First-principles data

CaRhZn in Pnma, No. 62 by rMS-RPBEl -> near-Fermi-level density of states (DOS, window half-width ≈ 0.4 eV) 0.427 states/eV per atom
Ti7VC2N6 in P1, No. 1, neutral Ti vacancy (site 7 of 7), 32-atom cell, chemical potentials of the pure elements by SOGGA (remark: doubtful: it includes the strain energy of another functional's geometry) -> formation energy 5.79 eV
Sc2Ge2Se5 in Cm by r²SCAN -> reciprocal of the direction-averaged inverse hole effective mass 0.317 m₀
Ca2NbN3 in C2/c, No. 15, (001)-oriented surface, 7.9 Å thin film by PBEsol -> theoretical minimum direct band gap 1.799 eV